Computed values

## TiPd4Al3 (space group R-3m, No. 166), Sn on the Al site (Sn_Al) (site 1 of 2), on 1 of 12 sublattice sites
HSE06 hybrid DFT results
mean density of states in a window of roughly ±0.4 eV centred on E_F: 0.362 states/eV per atom

## Sc3GaO (space group P6_3/mmc, No. 194), Al on the Ga site (Al_Ga), on 1 of 6 sublattice sites
GGA-PBEsol results
ΔE_sub: 0.39 eV

## BaPtZnIn (space group R3m, No. 160), (11-20) face, 9.0 Å thick
vdW-DF-cx results
remark: doubtful: it includes the strain energy of another functional's geometry
γ_surf: 0.86 J/m2

## Rb2AuCl (space group R-3m, No. 166), Br on the Cl site (Br_Cl), on 1 of 7 sublattice sites
r2SCAN+D4 results
ΔE_sub: 0.30 eV

## CSiGe2 (space group Pmn2_1, No. 31)
WC results
remark: doubtful: it includes the strain energy of another functional's geometry
mixing energy relative to CSi3 and CGe3 in the Pmmn structure: 6.211 meV per atom

## ordered Zr0.5Ti0.5Se2 (space group P2/m, No. 10), Mg on the Ti site (Mg_Ti), on 1 of 4 sublattice sites
HSE06 hybrid DFT results
mean density of states in a window of roughly ±0.4 eV centred on E_F: 0.270 states/eV per atom

## GeSi2 (space group I4_1/amd, No. 141), (110) face, hydrogen-terminated film, 12.4 Å thick
GGA-PBEsol results
EA: 3.81 eV

## Ta5VSn2 (space group P-4m2, No. 115), Mo on the vanadium site (Mo_V), on 1 of 4 sublattice sites
AM05 results
remark: doubtful: it includes the strain energy of another functional's geometry
ΔE_sub: -0.25 eV

## WCo4Al (space group P-3m1), (10-10) surface, 8.0 Å film
MACE-MPA-0 (machine-learned potential) results
γ_surf: 2.23 J/m2

## ordered Hf0.5Ti0.5S2 (space group C2/m, No. 12), 2D slab, 2 ML
DFT-LDA results
EA: 5.91 eV

## In4Ga2As3Sb3 (space group P1, No. 1)
HSE06 hybrid DFT results
theoretical energy gap between occupied and unoccupied states: 0.055 eV

## Ti3CrN4 (space group R-3m), (11-20) surface, 4.5 Å film
r2SCAN meta-GGA results
mean density of states in a window of roughly ±0.2 eV centred on E_F: 0.316 states/eV per atom
spin polarization near the Fermi level: -5.44 %
maximum spin magnetic moment on a single atom: 3.310 Bohr magnetons

## GeS2 (germanium disulfide) (space group I-42d, No. 122), Ir on the Ge site (Ir_Ge), x_Ir = 10%
r2SCAN meta-GGA results
total spin moment per cell: 1 Bohr magnetons
maximum spin magnetic moment on a single atom: 0.410 Bohr magnetons

## Ca3Au9Sn2 (space group C2/m), (001) surface, 13.4 Å film
r2SCAN meta-GGA results
γ_surf: 0.88 J/m2

## A15 Nb3Pt (space group Pm-3n), Ni substituting for Pt, 12.5% Ni
r2SCAN+rVV10+SOC results
remark: doubtful: the average over energy may be far from the value at the Fermi level itself, and can even change the other way
mean density of states in a window of roughly ±0.4 eV centred on E_F: 1.030 states/eV per atom

## Zr2Mo3Ge4 (space group P2_1/c, No. 14)
GGA-PBEsol results
mean density of states in a window of roughly ±0.4 eV centred on E_F: 0.648 states/eV per atom
Hill shear modulus: 86.71 GPa
polycrystalline Young's modulus (Hill): 225.0 GPa
ν_H: 0.297
polycrystalline longitudinal elastic wave velocity v_l: 5.905 km s⁻¹
S-wave velocity of the polycrystalline material: 3.172 km s⁻¹

## Bi4Sb2Se9 (space group P-1)
PET-OMat-S+D3(BJ) (machine-learned potential) results
compression modulus: 36 GPa

## ordered Hf0.4Zr0.6C (space group C2/m, No. 12), (100) face, 9.5 Å thick
r2SCAN meta-GGA results
mean density of states in a window of roughly ±0.2 eV centred on E_F: 0.447 states/eV per atom

## BeHgS2 (space group Pna2_1, No. 33), (100) face, 6.4 Å thick
HSE06 hybrid DFT results
EA: 3.71 eV

## Hf2TiGe2 (space group P4/mbm, No. 127)
HSE06 hybrid DFT results
cell volume per atom: 17.9 Å³/atom

## TiNi8 (space group I4/mmm, No. 139), (100) face, 11.1 Å thick
CHGNet 0.3.0 (machine-learned potential) results
γ_surf: 1.77 J/m2

## L12 TiIr3 (space group Pm-3m, No. 221), Cr on the Ti site (Cr_Ti), on 1 of 8 sublattice sites
TM results
mean density of states in a window of roughly ±0.4 eV centred on E_F: 0.667 states/eV per atom

## Ag3ZnAl6 (space group P-3m1, No. 164)
SCAN+rVV10 results
mean density of states in a window of roughly ±0.4 eV centred on E_F: 0.317 states/eV per atom

## ZrAgAl (space group P-62m, No. 189), (10-10) face, 5.9 Å thick
r2SCAN meta-GGA results
electron work function: 3.75 eV

## MgHgSeTe (space group Pmm2, No. 25)
HSE06 hybrid DFT results
theoretical widest gap in the density of states around E_F: 1.198 eV
theoretical energy gap between occupied and unoccupied states: 1.198 eV

## CdHgSSe (space group P3m1, No. 156), Te on the S site (Te_S) (next to 4 Cd), on 1 of 9 sublattice sites
DFT-LDA results
theoretical energy gap between occupied and unoccupied states: 0.000 eV

## SnSi5 (space group Cmc21), neutral Li interstitial, 36-atom cell, Sn-rich
r2SCAN meta-GGA results
defect formation energy: -0.11 eV

## Cs2TcF6 (space group P-3m1, No. 164), (11-20) face, 12.4 Å thick
PET-OMAD-S (machine-learned potential) results
γ_surf: 0.26 J/m2

## TaCo2Ni (space group R-3m, No. 166), (0001) face, 18.5 Å thick
r2SCAN meta-GGA results
theoretical VBM–CBM gap: 0.00 eV

## MnTe2 (manganese ditelluride) (space group P-3m1, No. 164), Ga on the Mn site (Ga_Mn), on 1 of 9 sublattice sites
r2SCAN meta-GGA results
mean density of states in a window of roughly ±0.4 eV centred on E_F: 0.417 states/eV per atom
spin polarization near the Fermi level: 47.74 %
total spin moment per cell: 24.58 Bohr magnetons
maximum spin magnetic moment on a single atom: 3.752 Bohr magnetons

## Mg3BN3 (magnesium boron nitride) (space group P6_3/mmc, No. 194), As on the Mg site (As_Mg) (4-fold site), on 1 of 18 sublattice sites
HSE06 hybrid DFT results
ΔE_sub: 5.38 eV

## Sr3Ta2TiO9 (space group P-3m1, No. 164), neutral Sr-site vacancy (V_Sr) (site 1 of 2), periodic cell with 45 atoms
HISS results
mean density of states in a window of roughly ±0.4 eV centred on E_F: 0.184 states/eV per atom